InAs (space group F-43m) doped with 5.6×10²⁰ cm⁻³ Tl occupying 3.12% of the In sublattice (regular array of uncharged dopant atoms, r2SCAN+rVV10-optimized cell of the undoped host, spin-orbit effects omitted) was studied in r2SCAN meta-GGA (remark: not checked against measurements), where its doping-induced valence band edge shift (aligned at the host cores) equals 0.014 eV, its Bloch character retained by the valence band edge equals 100 %, its Tl share of the VB edge equals 1.0 %, its EC(doped) − EC(undoped) with the host cores aligned equals -0.039 eV, its Bloch spectral weight of the CB edge equals 99 % and its Tl contribution to the conduction band minimum equals 2.4 %.
Ta-substituted 2H-WSe2 (P63/mmc, 3.12% of W replaced, N_Ta = 5.0×10²⁰ cm⁻³) (bulk layered material, ordered neutral dopants, lattice constants fixed at pristine r2SCAN+rVV10 values, SOC neglected) was studied in LAK on r2SCAN+rVV10 geometries (remark: not checked against measurements), where its doping-induced valence band edge shift (aligned at the host cores) equals 0.062 eV, its Bloch character retained by the valence band edge equals 97 %, its Ta share of the VB edge equals 3.1 %, its EC(doped) − EC(undoped) with the host cores aligned equals 0.027 eV, its Bloch spectral weight of the CB edge equals 98 % and its Ta contribution to the conduction band minimum equals 0.7 %.
In-site-doped In2O3 (Ia-3) with [Tl]/([Tl] + [In]) = 3.12% (9.5×10²⁰ cm⁻³) (dopants: neutral and periodic, site neighbors: 6 O, lattice: undoped r2SCAN, site symmetry: 2, SOC: off) was studied in HSE06 on r2SCAN geometries (remark: not checked against measurements; another form is close in energy, and other methods may prefer it), where its doping-induced valence band edge shift (aligned at the host cores) equals 0.005 eV, its Bloch character retained by the valence band edge equals 99 %, its Tl share of the VB edge equals 1.2 %, its EC(doped) − EC(undoped) with the host cores aligned equals -0.073 eV, its Bloch spectral weight of the CB edge equals 99 % and its Tl contribution to the conduction band minimum equals 4.4 %.
Within LAK on r2SCAN geometries, InAs (space group F-43m) doped with 5.6×10²⁰ cm⁻³ Te occupying 3.12% of the As sublattice (regular array of uncharged dopant atoms, r2SCAN+rVV10-optimized cell of the undoped host, spin-orbit effects omitted) (remark: not checked against measurements) is found to have a doping-induced valence band edge shift (aligned at the host cores) of -0.051 eV, a Bloch character retained by the valence band edge of 99 %, a Te share of the VB edge of 2.4 %, an EC(doped) − EC(undoped) with the host cores aligned of -0.024 eV, a Bloch spectral weight of the CB edge of 99 % and a Te contribution to the conduction band minimum of 1.0 %.
Within HSE06 on r2SCAN geometries, Ge (Fd-3m) with Bi on 1.56% of the Ge sites (6.8×10²⁰ cm⁻³) (periodic array of neutral dopants, at the undoped r2SCAN lattice, no spin-orbit coupling, conduction band edge taken at L) (remark: not checked against measurements) is found to have a doping-induced valence band edge shift (aligned at the host cores) of -0.041 eV, a Bloch character retained by the valence band edge of 99 %, a Bi share of the VB edge of 2.2 %, an EC(doped) − EC(undoped) with the host cores aligned of -0.100 eV, a Bloch spectral weight of the CB edge of 95 % and a Bi contribution to the conduction band minimum of 2.8 %.
Ge (Fd-3m) doped with 0.781 at.% substitutional Si (3.4×10²⁰ cm⁻³) (periodically repeated neutral dopants, lattice constants fixed at the undoped r2SCAN values, no SOC, L-point conduction band edge) was studied in LAK on r2SCAN geometries (remark: not checked against measurements), where its doping-induced valence band edge shift (aligned at the host cores) equals -0.005 eV, its Bloch character retained by the valence band edge equals 100 %, its Si share of the VB edge equals 0.5 %, its EC(doped) − EC(undoped) with the host cores aligned equals 0.001 eV, its Bloch spectral weight of the CB edge equals 100 % and its Si contribution to the conduction band minimum equals 0.4 %.
Within r2SCAN meta-GGA, In-site-doped InGaZnO4 (R3m, Sn/(Sn + In) = 6.25 at.%, N_Sn = 7.7×10²⁰ cm⁻³) (ordered uncharged dopants in a crystal with separate gallium and zinc layers, r2SCAN-optimized lattice of the undoped material, spin-orbit effects ignored) (remark: not checked against measurements) is found to have a doping-induced valence band edge shift (aligned at the host cores) of 0.006 eV, a Bloch character retained by the valence band edge of 100 %, a Sn share of the VB edge of 0.0 %, an EC(doped) − EC(undoped) with the host cores aligned of -0.076 eV, a Bloch spectral weight of the CB edge of 99 % and a Sn contribution to the conduction band minimum of 2.3 %.
4H-SiC (P63mc) doped with gallium to 1.3×10²¹ cm⁻³ (2.78% of the silicon sites) (neutral dopant in a periodic supercell, hexagonal site with 4 C neighbors, undoped r2SCAN lattice parameters, 3m site symmetry, without SOC) was studied in TASK on r2SCAN geometries (remark: not checked against measurements; another form is close in energy, and other methods may prefer it), where its doping-induced valence band edge shift (aligned at the host cores) equals 0.163 eV, its Bloch character retained by the valence band edge equals 80 %, its Ga share of the VB edge equals 5.4 %, its EC(doped) − EC(undoped) with the host cores aligned equals 0.099 eV, its Bloch spectral weight of the CB edge equals 98 % and its Ga contribution to the conduction band minimum equals 1.0 %.
Within TASK on r2SCAN geometries, Si (Fd-3m) with As on 1.56% of the Si sites (7.7×10²⁰ cm⁻³) (periodic array of neutral dopants, at the undoped r2SCAN lattice, no spin-orbit coupling) (remark: not checked against measurements) is found to have a doping-induced valence band edge shift (aligned at the host cores) of -0.057 eV, a Bloch character retained by the valence band edge of 99 %, an As share of the VB edge of 1.6 %, an EC(doped) − EC(undoped) with the host cores aligned of -0.082 eV, a Bloch spectral weight of the CB edge of 91 % and an As contribution to the conduction band minimum of 4.5 %.
Within HSE06 on r2SCAN geometries, Si (Fd-3m) doped with 1.56 at.% substitutional Pb (7.7×10²⁰ cm⁻³) (periodic dopants in charge state q = 0, undoped lattice parameters from r2SCAN, w/o SOC) (remark: not checked against measurements) is found to have a doping-induced valence band edge shift (aligned at the host cores) of 0.071 eV, a Bloch character retained by the valence band edge of 94 %, a Pb share of the VB edge of 5.5 %, an EC(doped) − EC(undoped) with the host cores aligned of -0.008 eV, a Bloch spectral weight of the CB edge of 97 % and a Pb contribution to the conduction band minimum of 2.7 %.
Si3Ge:Te (P-4m2, 12.5% of Ge sites, [Te] = 1.5×10²¹ cm⁻³) (periodically doped ordered alloy, neutral impurities, r2SCAN cell parameters from before doping, excluding SOC) was studied in r2SCAN meta-GGA (remark: not checked against measurements), where its doping-induced valence band edge shift (aligned at the host cores) equals -0.177 eV, its Bloch character retained by the valence band edge equals 95 %, its Te share of the VB edge equals 5.3 %, its EC(doped) − EC(undoped) with the host cores aligned equals -0.530 eV, its Bloch spectral weight of the CB edge equals 79 % and its Te contribution to the conduction band minimum equals 11 %.
antimony-doped SnO2 (P42/mnm) with [Sb_Sn] = 5.7×10²⁰ cm⁻³ (2.08% of that sublattice) (periodic dopants in charge state q = 0, undoped lattice parameters from r2SCAN, w/o SOC) was studied in LAK on r2SCAN geometries (remark: not checked against measurements), where its doping-induced valence band edge shift (aligned at the host cores) equals -0.021 eV, its Bloch character retained by the valence band edge equals 98 %, its Sb share of the VB edge equals 0.0 %, its EC(doped) − EC(undoped) with the host cores aligned equals -0.101 eV, its Bloch spectral weight of the CB edge equals 98 % and its Sb contribution to the conduction band minimum equals 3.2 %.
Within r2SCAN on r2SCAN+rVV10 geometries, 2H-WS2 (space group P63/mmc) doped with 2.3×10²¹ cm⁻³ niobium occupying 12.5% of the tungsten sites (bulk layered material, ordered neutral dopants, lattice constants fixed at pristine r2SCAN+rVV10 values, SOC neglected) (remark: not checked against measurements) is found to have a doping-induced valence band edge shift (aligned at the host cores) of 0.222 eV, a Bloch character retained by the valence band edge of 94 %, a Nb share of the VB edge of 11 %, an EC(doped) − EC(undoped) with the host cores aligned of 0.103 eV, a Bloch spectral weight of the CB edge of 93 % and a Nb contribution to the conduction band minimum of 2.5 %.
Within LAK on r2SCAN+rVV10 geometries, Re-substituted 2H-WSe2 (P63/mmc, 4.17% of W replaced, N_Re = 6.7×10²⁰ cm⁻³) (bulk layered crystal, periodic array of neutral dopants, at the undoped r2SCAN+rVV10 lattice, site symmetry mm2, no spin-orbit coupling) (remark: not checked against measurements; another form is close in energy, and other methods may prefer it) is found to have a doping-induced valence band edge shift (aligned at the host cores) of -0.034 eV, a Bloch character retained by the valence band edge of 96 %, a Re share of the VB edge of 4.7 %, an exchange splitting of the valence band maximum (minority minus majority spin) of 0.054 eV, an EC(doped) − EC(undoped) with the host cores aligned of -0.011 eV and a Bloch spectral weight of the CB edge of 84 %.
Within r2SCAN meta-GGA, GaAs (F-43m) with C on 3.12% of the Ga sites (6.9×10²⁰ cm⁻³) (periodic array of neutral dopants, at the undoped r2SCAN lattice, no spin-orbit coupling) (remark: not checked against measurements; its carriers are neither clearly free nor bound) is found to have a doping-induced valence band edge shift (aligned at the host cores) of -0.026 eV, a Bloch character retained by the valence band edge of 97 % and a C share of the VB edge of 0.5 %.
Within r2SCAN meta-GGA, 4H-SiC:Sb (P63mc, 1.56% of Si sites, [Sb] = 7.6×10²⁰ cm⁻³) (neutral dopant in a periodic supercell, hexagonal site with 4 C neighbors, undoped r2SCAN lattice parameters, 3m site symmetry, without SOC) (remark: not checked against measurements; another form is close in energy, and other methods may prefer it) is found to have a doping-induced valence band edge shift (aligned at the host cores) of -0.029 eV, a Bloch character retained by the valence band edge of 99 %, a Sb share of the VB edge of 0.5 %, an EC(doped) − EC(undoped) with the host cores aligned of -0.059 eV, a Bloch spectral weight of the CB edge of 97 % and a Sb contribution to the conduction band minimum of 6.2 %.
Within TASK on r2SCAN geometries, Si (Fd-3m) with Sn on 3.12% of the Si sites (1.5×10²¹ cm⁻³) (periodic array of neutral dopants, at the undoped r2SCAN lattice, no spin-orbit coupling) (remark: not checked against measurements) is found to have a doping-induced valence band edge shift (aligned at the host cores) of 0.071 eV, a Bloch character retained by the valence band edge of 96 %, a Sn share of the VB edge of 7.9 %, an EC(doped) − EC(undoped) with the host cores aligned of 0.000 eV, a Bloch spectral weight of the CB edge of 98 % and a Sn contribution to the conduction band minimum of 4.7 %.
Within TASK on r2SCAN geometries, InP (space group F-43m) doped with 7.3×10²⁰ cm⁻³ Ge occupying 3.7% of the P sublattice (regular array of uncharged dopant atoms, r2SCAN+rVV10-optimized cell of the undoped host, spin-orbit effects omitted) (remark: not checked against measurements) is found to have a doping-induced valence band edge shift (aligned at the host cores) of 0.261 eV, a Bloch character retained by the valence band edge of 73 %, a Ge share of the VB edge of 15 %, an EC(doped) − EC(undoped) with the host cores aligned of 0.063 eV, a Bloch spectral weight of the CB edge of 97 % and a Ge contribution to the conduction band minimum of 0.9 %.
R3m-phase InGaZnO4 doped on the Zn site at Be/(Be + Zn) = 25 at.% (3.1×10²¹ Be atoms/cm³) (ordered uncharged dopants in a crystal with separate gallium and zinc layers, r2SCAN-optimized lattice of the undoped material, spin-orbit effects ignored) was studied in LAK on r2SCAN geometries (remark: not checked against measurements), where its doping-induced valence band edge shift (aligned at the host cores) equals -0.163 eV, its Bloch character retained by the valence band edge equals 69 %, its Be share of the VB edge equals 0.2 %, its EC(doped) − EC(undoped) with the host cores aligned equals 0.047 eV, its Bloch spectral weight of the CB edge equals 99 % and its Be contribution to the conduction band minimum equals 1.3 %.
Within r2SCAN meta-GGA, R3m-phase InGaZnO4 doped on the In site at Ti/(Ti + In) = 11.1 at.% (1.4×10²¹ Ti atoms/cm³) (ordered uncharged dopants in a crystal with separate gallium and zinc layers, r2SCAN-optimized lattice of the undoped material, spin-orbit effects ignored) (remark: not checked against measurements; its carriers are neither clearly free nor bound) is found to have a doping-induced valence band edge shift (aligned at the host cores) of 0.009 eV, a Bloch character retained by the valence band edge of 99 %, a Ti share of the VB edge of 0.1 %, an exchange splitting of the valence band maximum (minority minus majority spin) of 0.000 eV, an EC(doped) − EC(undoped) with the host cores aligned of 0.090 eV and a Bloch spectral weight of the CB edge of 96 %.
Within TASK on r2SCAN geometries, hexagonal ZnO (P63mc) with Ga substituting for 2.78% of the Zn atoms (1.2×10²¹ cm⁻³) (periodic dopants in charge state q = 0, undoped lattice parameters from r2SCAN, w/o SOC) (remark: not checked against measurements) is found to have a doping-induced valence band edge shift (aligned at the host cores) of -0.027 eV, a Bloch character retained by the valence band edge of 92 %, a Ga share of the VB edge of 0.1 %, an EC(doped) − EC(undoped) with the host cores aligned of -0.134 eV, a Bloch spectral weight of the CB edge of 99 % and a Ga contribution to the conduction band minimum of 2.7 %.
zinc-blende SiC (3C, F-43m) with 3.12% Ga substitution on the Si sublattice (1.5×10²¹ dopants/cm³) (periodic dopants in charge state q = 0, undoped lattice parameters from r2SCAN, w/o SOC) was studied in r2SCAN meta-GGA (remark: not checked against measurements), where its doping-induced valence band edge shift (aligned at the host cores) equals 0.134 eV, its Bloch character retained by the valence band edge equals 88 %, its Ga share of the VB edge equals 4.6 %, its EC(doped) − EC(undoped) with the host cores aligned equals 0.109 eV, its Bloch spectral weight of the CB edge equals 98 % and its Ga contribution to the conduction band minimum equals 2.1 %.
Cl-substituted SnO2 (P42/mnm, O-site dopant fraction x = 2.08%, N_Cl = 1.1×10²¹ cm⁻³) (ordered neutral dopants, lattice constants fixed at pristine r2SCAN values, dopant site symmetry mm2, SOC neglected) was studied in HSE06 on r2SCAN geometries (remark: not checked against measurements; another form is close in energy, and other methods may prefer it), where its doping-induced valence band edge shift (aligned at the host cores) equals -0.021 eV, its Bloch character retained by the valence band edge equals 95 %, its Cl share of the VB edge equals 1.2 %, its EC(doped) − EC(undoped) with the host cores aligned equals -0.127 eV, its Bloch spectral weight of the CB edge equals 98 % and its Cl contribution to the conduction band minimum equals 1.0 %.
Within HSE06 on r2SCAN geometries, In2O3 (Ia-3) doped on In sites at an atomic ratio Sn/(Sn + In) = 6.25% (1.9×10²¹ cm⁻³) (dopants: neutral and periodic, site neighbors: 6 O, lattice: undoped r2SCAN, site symmetry: -3, SOC: off) (remark: not checked against measurements; another form is close in energy, and other methods may prefer it) is found to have a doping-induced valence band edge shift (aligned at the host cores) of -0.083 eV, a Bloch character retained by the valence band edge of 96 %, a Sn share of the VB edge of 0.4 %, an EC(doped) − EC(undoped) with the host cores aligned of -0.327 eV, a Bloch spectral weight of the CB edge of 98 % and a Sn contribution to the conduction band minimum of 5.0 %.